DFT results

crystal, symmetry, case, method, result, expt.
Si₄GeSn₃, Cm, "Sn_Ge⁰ defect, 32-atom cell", DFT-r2SCAN, N(E) within ~0.4 eV of EF 0.040 states/eV per atom, -
CrB₄, Immm, "(110) facet, 9.7 Å film", DFT-PBEsol, N(E) within ~0.2 eV of EF 0.324 states/eV per atom, -
SiGe, C2/m, "(100) facet, 11.9 Å film, hydrogen-capped", PBE0@PBE, computed band gap 2.2 eV, "Si0.5Ge0.5 (alloy, amorphous): optical gap = 1.45 eV (film, hydrogenated a-Si,Ge:H, about 50 at.% Ge, glow discharge, Tauc plot)"
MgPbSn₂O₆, R3, "N_O defect (3-fold site), 1 in 18", DFT-PBEsol, net spin magnetic moment per cell 1 Bohr magnetons; largest on-site spin moment 0.369 Bohr magnetons, -